First-principles data

Crystal	Case	Method	d(H–Si) at the TS (bond formed) [angstrom]	d(Si–Cl) at the TS (bond formed) [angstrom]	d(H–Si) at the TS (bond cleaved) [angstrom]	d(Si–Cl) at the TS (bond cleaved) [angstrom]	Lower bound on ν‡ (imaginary mode, absolute value) [cm⁻¹]
Cl-terminated Si(001)-(2×1) with rebonded SB steps	reaction SiH4(g) + Cl* → H* + SiH3Cl(g) (exchange with a surface group; the two bonds swap partners) at a surface Si atom that is rebonded to a step, slab model with a 4.73 nm² lateral cell	r2SCAN+rVV10	1.61	2.52	1.67	2.52	254